First-principles data

tetragonal Zn2SSe in P-4m2, S_Se^0, 32-atom supercell, referenced to the pure elements | PBE+D3 (remark: doubtful: it includes the strain energy of another functional's geometry) | formation energy: -0.7 eV
monoclinic Al3Cu4 in C2/m | PBEsol | volume: 13 Å³ per atom
tetragonal ZnCd2Pt in P4/mmm | PBEsol | calculated band gap: 0.0 eV
monoclinic AlLu3O6 in Cm | MACE-MPA-0 (machine-learned potential) | bulk modulus: 74 GPa
trigonal TaSiC2 in P3m1 | r²SCAN | lattice constant a: 3.210 Å | lattice constant c: 5.523 Å
monoclinic AlIn4As5 in Cm, V_As^0 (site 1 of 5), calculated in a cell of 30 atoms | PBE | mean outward shift of the defect site's first shell of neighbours: -0.316 Å | largest shift of a host atom: 0.446 Å
orthorhombic BiZn in Pbca, (001) surface plane, 8.3 Å slab | PBEsol | surface energy: 0.2 J/m²
triclinic MoWSi4 in P-1 | MACE-MPA-0 (machine-learned potential) | volume: 14 Å³ per atom
tetragonal CdMgO2 in P4/mmm, (110) surface plane, 4.6 Å slab | HSE06@PBE | electron affinity: 3.6 eV
orthorhombic VInSe4 in Pmn21, isolated sheet, 2 ML | LDA | calculated band gap: 0.0 eV
Si2N2O in Cmc21, (010) surface, 11.1 Å film | PBE | electron affinity: 3.5 eV
monoclinic VTa5C6 in C2/m | LDA | shortest distance between two atoms: 2.136 Å
tungsten, Hf_W, site fraction 1/32 | PBEsol | lattice constant a: 3.162 Å | mean distance from the doped site to its 8 nearest neighbours: 2.776 Å | change in volume per atom: 0.715 %
trigonal In4Se3S in P3m1, Se_S^0, calculated in a cell of 32 atoms | PBE+D3(BJ) | mean outward shift of the defect site's first shell of neighbours: 0.038 Å | largest shift of a host atom: 0.041 Å
monoclinic HfTiCN in Pm | PET-OMat-S (machine-learned potential) | bulk modulus: 242 GPa
HfNbAlC in P-3m1, neutral Hf vacancy, 32-atom cell, from the pure elements | r²SCAN | formation energy: 6.0 eV
tetragonal PbSnSe2 in P4/mmm | LDA (remark: doubtful: it includes the strain energy of another functional's geometry) | energy of mixing from PbSe and SnSe in the Fm-3m structure: 3.093 meV/atom
SnNiAu, thin film exposing the (001) face, thickness ≈ 12 Å, Pb substituted for the outermost Sn | LDA (remark: doubtful) | density of states within about 0.2 eV of the Fermi level: 0.645 states/eV per atom
niobium, (110) surface plane, 14.0 Å slab | r²SCAN (remark: doubtful: it includes the strain energy of another functional's geometry) | surface energy: 2.2 J/m²; vs observed: Nb (Im-3m): mean surface energy 2.1 J/m² (high temperature, near melting point)
TeI, Cl substituting for I (2-fold site) in a sheet, 1 in 16 | PBEsol+D3 (remark: doubtful: it includes the strain energy of another functional's geometry) | substitution energy: -0.1 eV
monoclinic Al2GaInN4 in Cm, (010) surface plane, 6.4 Å slab | PBEsol | ionization energy: 5.7 eV
tetragonal B2PN in P-4m2 | r²SCAN | volume: 9 Å³ per atom
rhombohedral Bi2SnMg in R3m, Ga_Sn, site fraction 1/7 | PBE (remark: doubtful) | density of states within about 0.4 eV of the Fermi level: 0.307 states/eV per atom
monoclinic AuCu2Ni in P2/m, Li_Au, 25% Li doping | PBEsol | density of states within about 0.4 eV of the Fermi level: 0.593 states/eV per atom